Simulation summary

[DFT-PBEsol] SnHfO2S [No. 123]: hole effective mass (harmonic mean over directions) = 0.118 m₀